According to LAK, Zr5TiSn2 (I4/mmm) (+4.5% shear strain between [001] and [110]) has a DOS near E$_{F}$ (about ±0.2 eV) of 1.076 states/eV per atom, an energy relative to the unstrained structure of 11.60 meV atom⁻¹ and a shear stress component of 3.621 GPa.

At the PBEsol level, CaGeO2S (P4mm) shows a heat of formation of -1.90 eV/atom.